Computed values

compound & space group & system & method & remark & E$_{surf}$ [J/m^2] \\
\hline
Ba2Fe3RuGe4 & C2 & (22-1) surface & r²SCAN & - & 0.79 \\
(10$\bar{1}$3)-oriented MoP$_{2}$S$_{2}$ surface & P3m1 & - & r2SCAN+rVV10 & may be polar & 1.03 \\